Compound	System	Theory	Remark	Result
diamond (C)	Fe interstitial (Fe_{i}), neutral, 2 unpaired electrons, 1e20 defects/cm³	HSE06 (partly with r2SCAN force constants) + T-matrix and Boltzmann transport	the same calculation in r2SCAN missed its lab check; leaves out scattering by the defect's spin or reorientation; from a small supercell, whose images affect the defect strongly	lattice thermal conductivity κ_L at 300 K with the defect modeled as a massless force-constant perturbation 560 W/(m K)
dissociation of adsorbed AlH2 into adsorbed AlH and H on the Al/Ir-terminated IrAl(110) surface	-	harmonic transition-state theory on r2SCAN+rVV10//rev-vdW-DF2	the same calculation in rev-vdW-DF2 missed its lab check on barriers; a bond is so stretched that an adsorbate may be little more than its pieces	200 °C forward rate constant, log10(k/s⁻¹) 11.7; 300 °C forward rate constant, log10(k/s⁻¹) 12.0; 400 °C forward rate constant, log10(k/s⁻¹) 12.2
the gas-phase dissociative ionization e⁻ + Al(OMe)3 → Al(OMe)2⁺ + OCH3 + 2 e⁻	-	B2GP-PLYP-D3(BJ)//ωB97X-D3(BJ)	not checked against measurements	thermochemical threshold at 0 K 11.65 eV
clean Cu(111)	reaction [C5H7O2]* + Hf(NEtMe)4 → NEtMe* + [C5H7O2]Hf(NEtMe)3* (Hf(NEtMe)4 = tetrakis(ethylmethylamido)hafnium) at a full inhibitor layer of acetylacetone (enol) (bound by Hacac → C5H7O2* + ½ H2; 2.7 per nm²), less one molecule per cell,, 1.48 nm² cell, gas at 10 Pa	transition-state theory on rev-vdW-DF2//r2SCAN+rVV10	not checked against measurements; a product has no bond to the surface, and might desorb; from a constrained structure, not a true saddle; the product can fall back, so it assumes a further step that takes 1 s; with estimated vibrations	log10(r_net / s⁻¹) per site at 150 °C, competing reactions neglected 4.1; log10(r_net / s⁻¹) per site at 250 °C, competing reactions neglected 1.2; log10(r_net / s⁻¹) per site at 350 °C, competing reactions neglected -1.7